Compound & Case & Theory & a_iso(¹⁴N) [MHz] & Axial part b of the ¹⁴N hyperfine interaction (A∥ = a_iso + 2b) [MHz] & CQ(¹⁴N) [MHz] & EFG asymmetry (Vxx − Vyy)/Vzz & Spin-up minus spin-down electron count in the atom's Voronoi cell [electrons] & p-orbital spin population in the atom's PAW sphere [electrons] \\
\hline
AlN & point defect Mo_{Al}, charge +2, spin 1/2, about Cs symmetry, nucleus: N with 1 Mo at 1.91 Å and 3 Al at 1.94 to 1.97 Å, 1.91 Å from the atom with the most spin, mean of 2 alike & HSE06 hybrid DFT & -1.65 & 2.91 & -0.76 & 0.19 & 0.044 & 0.015 \\